DFT (r2SCAN) predicts that the (110) surface plane of KBaHfWO6 (F-43m) has a vacuum work function of 3.30 eV.
DFT (r2SCAN) predicts that the (10-10) surface plane of tantalum(IV) carbide (TaC) (P63/mmc) has a vacuum work function of 3.86 eV. In experiments on TaC (Fm-3m), the work function is 3.8 eV.
r²SCAN+rVV10 gives the (100) surface of CsB2C4N (Amm2) a vacuum work function of 1.25 eV.
DFT (r2SCAN) gives the (11-2) surface of VReSi4 (C2/m) a vacuum work function of 4.30 eV.
DFT-PBEsol gives the (211) surface plane of Au-Hf-Al compound Au2HfAl (Fm-3m) a vacuum work function of 4.23 eV.
DFT (r2SCAN) gives the (110) surface plane of κ-carbide Co3AlC a vacuum work function of 4.49 eV.
r²SCAN+rVV10 predicts that the (001) surface plane of rubidium scandium sulfide Rb3Sc8S12 (P2/m) has a vacuum work function of 1.11 eV.
DFT (r2SCAN) predicts that the (112) surface plane of vanadium diphosphide (VP2) (I4/mcm) has a vacuum work function of 4.80 eV.
DFT (r2SCAN) gives the (0001) surface plane of cesium carbide CsC9 (P6/mmm) a vacuum work function of 3.39 eV.
DFT (r2SCAN) gives the (10-14) surface plane of manganese cobalt germanide Mn2Co3Ge (P-3m1) a vacuum work function of 4.50 eV.
DFT (r2SCAN) gives the (111) surface plane of Li-Hf-Rh-Ga compound LiHfRh4Ga2 (P4/mmm) a vacuum work function of 3.99 eV.
DFT (r2SCAN) gives the (111) surface of TiMnCo (Cmcm) a vacuum work function of 3.97 eV.